SCAN+rVV10 gives NbSeS (Cm) a density of states within about 0.4 eV of the Fermi level of 0.712 states/eV per atom. PBEsol predicts that a silver-on-tin substitution in fluorite-type PtSn<sub>2</sub> (substitution level 1/16) (remark: doubtful) has a substitution energy of 0.39 eV. PBEsol gives the (0001) surface of MgFe<sub>6</sub>Ge<sub>4</sub> (R-3m) (19.5-Å-thick slab) a work function of 4.77 eV. HISS predicts that the (001) surface of LuBiO4 (P2/c) (5.4 Å film) has a calculated smallest direct gap of 3.589 eV. LDA predicts that the (11-20) surface of α-MoB2 (P6/mmm) (4.5 Å film) has a work function of 5.67 eV. LDA gives NiSnSb (R-3m) a volume of 19.9 Å³/atom. r2SCAN gives Fe<sub>2</sub>Ni<sub>7</sub> (P-31m) a lattice constant a of 4.309 Å and a lattice constant c of 6.053 Å. r2SCAN predicts that Zr<sub>5</sub>NO<sub>2</sub> (C2/c) has a density of states within about 0.4 eV of the Fermi level of 0.450 states/eV per atom.